First-principles data

Within HSE06, hexagonal niobium trialuminide (NbAl3) (P63/mmc) is found to have a volume of 15.8 Å³ per atom.
orthorhombic Zr3MoPt2Si3 (Amm2) was studied in r²SCAN, where its electronic DOS in a window of about ±0.2 eV centered on the Fermi energy equals 0.231 states/eV per atom.
Within PET-MAD-S 1.6 (machine-learned potential), tetragonal BaMgPd2Zn (I-4m2) (remark: without LO-TO splitting) is found to have a highest optical phonon frequency at Γ of 262 cm-1.
Within PBEsol, monoclinic LuBiO4 (C2/c) (remark: doubtful) is found to have a static dielectric constant ε_0 of 24.4.